Calculated properties

With DFT (r2SCAN), we obtain for BaCa(BO3)F (Cm) a largest linear electro-optic coefficient of 2.62 pm/V, a max. electro-optic FOM (n³r) of 12.7 pm/V and a maximum n³r/ε with ε along the applied field of 1.00 pm/V. With DFT (r2SCAN), we obtain for PrP3O9·3H2O (P-6) a largest linear electro-optic coefficient of 0.87 pm/V, a max. electro-optic FOM (n³r) of 3.38 pm/V and a maximum n³r/ε with ε along the applied field of 0.53 pm/V. With r²SCAN and r²SCAN+rVV10, we obtain for Ge2Se3S (Cm) a largest linear electro-optic coefficient of 1.12 pm/V, a max. electro-optic FOM (n³r) of 9.99 pm/V and a maximum n³r/ε with ε along the applied field of 2.10 pm/V. With DFT (r2SCAN), we obtain for CaAlSiN3 (P21) a largest linear electro-optic coefficient of 0.87 pm/V, a max. electro-optic FOM (n³r) of 7.98 pm/V and a maximum n³r/ε with ε along the applied field of 0.72 pm/V. Calculations on orthorhombic SiP (Cmc21) with r²SCAN and r²SCAN+rVV10 yield a largest linear electro-optic coefficient of 0.24 pm/V, a max. electro-optic FOM (n³r) of 5.78 pm/V and a maximum n³r/ε with ε along the applied field of 0.81 pm/V. Calculations on Cd5(BO3)3Cl (Cm) with DFT (r2SCAN) yield a largest linear electro-optic coefficient of 3.54 pm/V, a max. electro-optic FOM (n³r) of 24.6 pm/V and a maximum n³r/ε with ε along the applied field of 1.86 pm/V. With DFT (r2SCAN), we obtain for SrBPO5 (P3121) a largest linear electro-optic coefficient of 0.36 pm/V, a max. electro-optic FOM (n³r) of 1.60 pm/V and a maximum n³r/ε with ε along the applied field of 0.21 pm/V. With r²SCAN and r²SCAN+rVV10, we obtain for Ga2S3 (Cm) a largest linear electro-optic coefficient of 2.59 pm/V, a max. electro-optic FOM (n³r) of 28.9 pm/V and a maximum n³r/ε with ε along the applied field of 3.44 pm/V. Calculations on Sr7H12Br2 (P-6) with DFT (r2SCAN) yield a largest linear electro-optic coefficient of 0.20 pm/V, a max. electro-optic FOM (n³r) of 1.47 pm/V and a maximum n³r/ε with ε along the applied field of 0.15 pm/V. Calculations on Nb12MoO33 (P1) with DFT (r2SCAN) yield a largest linear electro-optic coefficient of 0.84 pm/V, a max. electro-optic FOM (n³r) of 9.95 pm/V and a maximum n³r/ε with ε along the applied field of 0.22 pm/V. With DFT (r2SCAN), we obtain for ZnInGaSe2S2 (P1) a largest linear electro-optic coefficient of 4.22 pm/V, a max. electro-optic FOM (n³r) of 62.7 pm/V and a maximum n³r/ε with ε along the applied field of 6.54 pm/V. Calculations on ZnInGaTe4 (I-4) with r²SCAN and r²SCAN+rVV10 yield a largest linear electro-optic coefficient of 6.15 pm/V, a max. electro-optic FOM (n³r) of 167 pm/V and a maximum n³r/ε with ε along the applied field of 14.1 pm/V. Calculations on laffittite (AgHgAsS3) with DFT (r2SCAN) yield a largest linear electro-optic coefficient of 19.7 pm/V, a max. electro-optic FOM (n³r) of 403 pm/V and a maximum n³r/ε with ε along the applied field of 16.8 pm/V. Calculations on SrSiP2 (I-42d) with DFT (r2SCAN) yield a largest linear electro-optic coefficient of 3.03 pm/V, a max. electro-optic FOM (n³r) of 80.8 pm/V and a maximum n³r/ε with ε along the applied field of 4.47 pm/V. Calculations on GaSiAsSe (P3m1) with r²SCAN and r²SCAN+rVV10 yield a largest linear electro-optic coefficient of 0.54 pm/V, a max. electro-optic FOM (n³r) of 12.3 pm/V and a maximum n³r/ε with ε along the applied field of 1.34 pm/V. With DFT (r2SCAN), we obtain for Ru2SeS3 (P21) a largest linear electro-optic coefficient of 0.31 pm/V, a max. electro-optic FOM (n³r) of 18.1 pm/V and a maximum n³r/ε with ε along the applied field of 0.98 pm/V. With DFT (r2SCAN), we obtain for K3Na2LiTeO6 (Cc) a largest linear electro-optic coefficient of 1.28 pm/V, a max. electro-optic FOM (n³r) of 5.78 pm/V and a maximum n³r/ε with ε along the applied field of 0.58 pm/V. With DFT (r2SCAN), we obtain for AgBO2 (Cc) a largest linear electro-optic coefficient of 4.41 pm/V, a max. electro-optic FOM (n³r) of 27.1 pm/V and a maximum n³r/ε with ε along the applied field of 3.81 pm/V. With DFT (r2SCAN), we obtain for Sn3W(PO4)6 (R3) a largest linear electro-optic coefficient of 1.88 pm/V, a max. electro-optic FOM (n³r) of 9.55 pm/V and a maximum n³r/ε with ε along the applied field of 1.26 pm/V. Calculations on ZrSe2 (P63mc) with r²SCAN and r²SCAN+rVV10 yield a largest linear electro-optic coefficient of 3.75 pm/V, a max. electro-optic FOM (n³r) of 57.2 pm/V and a maximum n³r/ε with ε along the applied field of 8.19 pm/V. With DFT (r2SCAN), we obtain for Cu2MgSiSe2S2 (Fmm2) a largest linear electro-optic coefficient of 0.97 pm/V, a max. electro-optic FOM (n³r) of 16.6 pm/V and a maximum n³r/ε with ε along the applied field of 1.92 pm/V. With r²SCAN and r²SCAN+rVV10, we obtain for Sr2B2S5 (P1) a largest linear electro-optic coefficient of 3.37 pm/V, a max. electro-optic FOM (n³r) of 30.7 pm/V and a maximum n³r/ε with ε along the applied field of 3.75 pm/V. Calculations on Ge2TeS2 (Cc) with r²SCAN and r²SCAN+rVV10 yield a largest linear electro-optic coefficient of 20.1 pm/V, a max. electro-optic FOM (n³r) of 390 pm/V and a maximum n³r/ε with ε along the applied field of 37.3 pm/V. With DFT (r2SCAN), we obtain for Sr2Zn2O2TeSe (P3m1) a largest linear electro-optic coefficient of 2.74 pm/V, a max. electro-optic FOM (n³r) of 24.7 pm/V and a maximum n³r/ε with ε along the applied field of 2.56 pm/V.